HSE06 predicts that Re substituting for Si in Zn2SiO4 (I-42d) (1 in 4) (remark: doubtful: it includes the strain energy of another functional's geometry) has a substitution energy of 7.8 eV.

HSE06 predicts that neutral titanium on the molybdenum site (Ti(Mo)) in Ti3MoC4 (titanium molybdenum carbide) (R-3m) (32-atom supercell) has a density of states within about 0.4 eV of the Fermi level of 0.183 states/eV per atom.

PET-OMAD-S (machine-learned potential) predicts that Sc8P4Se3S (Fmm2) has a volume of 19 Å³ per atom.

r²SCAN+SOC gives the (11-20) surface of CsIF6 (R-3) (12.2 Å film) an electron affinity of 3.7 eV.

PBEsol gives chlorine on the oxygen site (Cl(O)) in Cs3TeO4F (P-43m) (1/16 substitution) a net spin moment of the cell of 1 μB and a largest spin moment on one atom of 0.224 μB.

PET-OMat-S (machine-learned potential) predicts that CrTiZrN3 (chromium titanium zirconium nitride) (I4mm) has a lowest optical phonon at the zone centre (negative if imaginary) of 128.0 cm⁻¹.

SG4 predicts that a gallium(II) oxide(110) slab (Imm2) (t_film = 5.8 Å) (remark: doubtful: it includes the strain energy of another functional's geometry) has a surface energy of 1.9 J/m².

r²SCAN gives an UPAs(100) slab (P4/nmm) (t_film = 7.6 Å) (remark: doubtful: it includes the strain energy of another functional's geometry) a surface energy of 1.4 J/m².

PET-OMat-S (machine-learned potential) gives intermetallic Co2Ni4CuPt3 (C2) a formation energy of -0.1 eV per atom.

PET-OMat-S (machine-learned potential) gives intermetallic Zr3IrGa5 (P-62m) a shear modulus (Hill average) of 62.94 GPa, a Young's modulus (Hill average) of 160.4 GPa, an elastic constant C11 of 180.2 GPa, an elastic constant C12 of 82.75 GPa, an elastic constant C13 of 85.91 GPa and an elastic constant C33 of 196.6 GPa.

r²SCAN predicts that a lutetium sesquitelluride(001) slab (Fddd) (t_film = 18.9 Å) has an electron affinity of 4.0 eV.

mBEEF predicts that P substituting for Te in Ag2TeI4 (I4/m) (1 in 4) has a net spin moment of the cell of 0.997 μB and a largest spin moment on one atom of 0.378 μB.

LDA gives an In4PAs3(11-20) slab (R-3m) (t_film = 9.9 Å) (remark: doubtful: it includes the strain energy of another functional's geometry) a surface energy of 0.8 J/m².

LDA predicts that a (001)-oriented film of intermetallic SrMgZn (approximately 8 Å thick, indexed in the ordered unit cell, with Ba on the outermost Sr sites) has a calculated band gap of 0.0 eV.

MACE-MPA-0 (machine-learned potential) predicts that Co6SiGe3 (Cm) has a shear modulus (Hill average) of 63.77 GPa, a Young's modulus (Hill average) of 170.8 GPa, a highest zone-centre vibration of the computed cell of 337.7 cm⁻¹, an energy of mixing from Co3Si2 and Co3Ge2 in the P-3m1 structure of 5.294 meV/atom, a Poisson's ratio (Hill average) of 0.340 and a longitudinal speed of sound in a polycrystal of 5.757 km/s.

r²SCAN predicts that L12 CrPt3 (Pm-3m) has a net magnetic moment of 0.7 μB per atom. Experimentally, CrPt3 (Pm-3m) has a saturation moment per atom of 0.545 μB (Cu3Au type, 0 K, ordered state).